Compound & System & Theory & C-H distance in the transition state (breaking bond) [Å] & Magnitude of the transition state's imaginary frequency (rigid slab) [cm-1] & Net Bader charge on the adsorbate in the transition state [e] & Zero-point correction to the forward barrier [eV] \\
\hline
CH$_2$CH(a) → C$_2$H$_2$(a) + H(a) on the Rh(100) facet & - & rev-vdW-DF2 & 1.51 & 744 & -0.29 & -0.08 \\
reaction Mo(PhEt)2* → Mo(cyclo[C(CHCH3)CHCHCHCHCH])(PhEt)* + H* on Mo(321) precovered with 7.8 O per nm² & 1.67 nm² cell, PhEt: ethylbenzene & rev-vdW-DF2 & 1.61 & 850 & -0.70 & -0.13 \\